Simulation summary

r²SCAN gives a bromine atom occupying a carbon lattice site in 3C-SiC (F-43m) (q = +1) a distance from Br to Si (the 4 nearest Si) of 2.37 Å and a stretching force constant between Br and Si (the 4 nearest Si) of 4.0 eV/Å².